Simulation summary

| crystal | space group | system | method | remark | E_b of interstitial S to the vacancy (no ZPE, E_b > 0 for attraction) [eV] | vacancy trapping energy of interstitial sulfur (ZPE from RPBE, positive if trapping is favorable) [eV] |
|---|---|---|---|---|---|---|
| Co | P6_3/mmc | S–vacancy complex, FM state, S 12-fold coordinated to Co | PBEsol on rescaled RPBE geometries | not checked against measurements | 4.22 | 4.28 |